Within optB88-vdW//rev-vdW-DF2, Rh(CH2CHCH2)3* → Rh(CH2CHCH2)2(CH2CHCH)* + H* on Rh(111) precovered with 7.6 CO/nm² (1.57 nm² of surface per periodic cell) (remark: the same calculation in rev-vdW-DF2 missed its lab check on clean surfaces' barriers; the clean surface's value is doubtful) is found to have an energy of the transition state less that on the clean surface, both relative to the gas of -0.90 eV.
An In atom (bonded to 6 O; 3.80 Å from the defect) (the lower in coupling of 2 such) at an O vacancy holding one H (charge +1; as H on metal; the missing O was bonded to 3 In; nearest metals In at 2.0 Å, In at 2.3 Å, In at 3.4 Å, In at 3.6 Å and In at 3.8 Å) in amorphous In-Zn oxide (In:Zn = 2:1) was studied in LAK on r2SCAN geometries (remark: such values missed their lab check, which had only other elements; a learned potential made the glass), where its quadrupole coupling C_Q of ¹¹⁵In equals -120 MHz.
An O atom (bonded to 1 Ga and 2 Zn; 2.82 Å from the defect) at an O vacancy (charge +2; the missing O was bonded to 2 Ga and 1 Zn; nearest metals Ga at 1.8 Å, Zn at 2.3 Å, Ga at 2.4 Å, Ga at 3.1 Å and Ga at 3.1 Å) in Ga-Zn-O in the amorphous phase (Ga:Zn at. ratio 2:1) was studied in DFT (r2SCAN) (remark: such values missed their lab check; a learned potential made the glass), where its quadrupole coupling C_Q of ¹⁷O equals 4.37 MHz and its field-gradient asymmetry η equals 0.64.
Within r2SCAN+rVV10, an individual W adatom at the Mg(0001) B-step with triangular microfacets (remark: this method missed its lab check on metal adatoms; functionals disagree on its spin; one such structure, met by chance) is found to have an adsorption energy from the free atom, once it has entered or rearranged the surface of -4.998 eV.
Within harmonic transition-state theory on optB88-vdW//rev-vdW-DF2, the reaction Ni(tmeda)(C2H4)Cl* → Ni(tmeda)Cl* + C2H4* on Ni(111) (tmeda: tetramethylethylenediamine) (remark: the same calculation in rev-vdW-DF2 missed its lab check on barriers; the path may rise further; only an estimate, as no saddle converged; further bonds break past the saddle) is found to have a log10 of the forward rate constant in s⁻¹ (200 °C) of 9.7, a log10 of the forward rate constant in s⁻¹ (300 °C) of 10.3, a log10 of the forward rate constant in s⁻¹ (400 °C) of 10.7 and a log10 of the backward rate constant in s⁻¹ (300 °C, per site at unit coverages) of 3.7.
The reaction Ga* + 3 F* + 2 Ga(NMe2)3(g) → 3 GaF(NMe2)2(g) at the added Ga atom (originally bonded to 6 F) on GaF3(01-12) carrying one additional GaF3 formula unit (simulation cell with a 2.01 nm² cross-section parallel to the surface) was studied in rev-vdW-DF2//r2SCAN+rVV10 (remark: r2SCAN+rVV10 missed its lab check on which materials etch), where its overall reaction energy per atom removed equals 1.45 eV.
an added hydrogen atom in amorphous W2C (mean across supercells, quantum tunneling not included) was studied in r2SCAN + harmonic transition-state theory (remark: not checked against measurements; for H in metallic glasses such barriers are mostly above the measured ones; a learned potential made the glass; may be off by several orders of magnitude), where its log10 of the diffusivity in m²/s (25 °C) equals -22.0, its log10 of the diffusivity in m²/s (100 °C) equals -18.9 and its log10 of the diffusivity in m²/s (400 °C) equals -13.3.
Ti-site In in amorphous Ti38B25N37 (averaged over sites) was studied in PBEsol on r2SCAN geometries (remark: not checked against measurements; a learned potential made the glass; other atoms move most in some hops; some hops end in hardly any well; only 2 sites gave a value; sites were chosen for an easy hop of the host's atom), where its barrier to hop into a neighbouring Ti vacancy equals 1.05 eV.